DFT results

RPBE gives Ni at the (10-13)[1-210] symmetric tilt grain boundary in hcp Ru (1.5 solute atoms per nm²) (remark: the same calculation in r2SCAN missed its lab check) a solute segregation energy from its most stable site in bulk Ru to the most favourable segregation site (negative for exothermic segregation) of -0.41 eV.